With DFT (r2SCAN), we obtain for Nb<sub>2</sub>S<sub>4</sub>Se<sub>4</sub>SnW (Pmm2) (remark: doubtful: it includes the strain energy of another functional's geometry) a ΔH<sub>mix</sub> relative to NbWS<sub>2</sub>Se<sub>2</sub> (Pmm2) and NbSnS<sub>2</sub>Se<sub>2</sub> (Pmm2) of 39.81 meV per atom.